formula; system; theory; remark; result
clean diamond C(100)(2×1), symmetric-dimer reconstruction; "surface C atom (bonded to 3 C, and to O of the adsorbate; 0.1 Å above the adsorbate-free surface's top heavy atom) beside reacted H2O (split into OH (on C) and H (on C)), coverage 0.99 per nm²"; r2SCAN+rVV10; other products may be lower; "shortest bond length C-C 1.54 Å; longest bond length C-C 1.61 Å; bond length C-O (to the adsorbate) 1.40 Å"
clean Mo(110); "C atom (bonded to 4 C; one of 2 alike) of intact adsorbed 2,2,6,6-tetramethyl-3,5-heptanedione (enol), coverage 0.65 per nm²"; r2SCAN+rVV10; -; "shortest bond length C-C 1.53 Å; longest bond length C-C 1.54 Å; height above the adsorbate-free surface's top heavy atom 3.4 Å"
Ge(100)-p(2×2) (clean, buckled dimers); "C atom (in C8H13Pt; bonded to 3 C and Pt) of reacted Pt(MeCp)Me3 (split into C8H13Pt (on Ge) and CH3 (on Ge)), coverage 0.78 per nm²"; r2SCAN+rVV10; other products may be lower; "shortest bond length C-C 1.42 Å; longest bond length C-C 1.49 Å; bond length C-Pt 2.40 Å; height above the adsorbate-free surface's top heavy atom 3.3 Å"
bare cubic TaN(100), distorted; C atom (bonded to 3 C) of intact adsorbed Pt(MeCp)Me3, coverage 0.65 per nm²; r2SCAN+rVV10; "the thin slab distorts; the surface is metastable, as it has a lower form; partly dissociated, with a bond stretched by over 18%"; "shortest bond length C-C 1.37 Å; longest bond length C-C 1.49 Å; height above the adsorbate-free surface's top heavy atom 3.1 Å"